HSE06 predicts that a Hg2 Mg1 S1 Se2(110) slab (Cmc21) (12.6 Å thick) has a mean nearest-neighbour distance of 2.503 Å, a slab thickness between the outermost nuclei of 10.99 Å and a minimum atomic pair distance r_min of 2.371 Å.
HSE06 gives an As1 Cs1 Zn1(010) slab (C2/m) (10.4 Å thick) a mean nearest-neighbour distance of 2.732 Å, a slab thickness between the outermost nuclei of 8.596 Å and a minimum atomic pair distance r_min of 2.279 Å.
HSE06+D3 gives a sheet of zirconium disulfide (R-3m) (layer count 3) a mean nearest-neighbour distance of 2.557 Å, a geometric thickness (center to center of the outermost atoms) of 15.10 Å and an average layer-to-layer distance of 6.111 Å.
r2SCAN predicts that the (11-20) surface of BaPdCuGa (R3m) (6.6 Å film) has a mean nearest-neighbour distance of 2.647 Å, a slab thickness between the outermost nuclei of 5.076 Å and a minimum atomic pair distance r_min of 2.450 Å.